Computed values

Calculations on CH3CHCH2* on Si-terminated Mo5Si3(110) with r2SCAN+rVV10//rev-vdW-DF2 (remark: the same calculation in rev-vdW-DF2 missed its lab check) yield an adsorption energy (negative if bound) of -1.55 eV and a formation energy (against CH4(g) and H2(g)) of 1.62 eV.